DFT results

Sr2P6O17(001) surface in P2_1, terminated by O over PO3 (out of PO4), a half-occupied layer of P, O (out of PO4) and Sr | r²SCAN | perpendicular relaxation of the outermost oxygen atoms away from the slab's central plane: 0.16 angstrom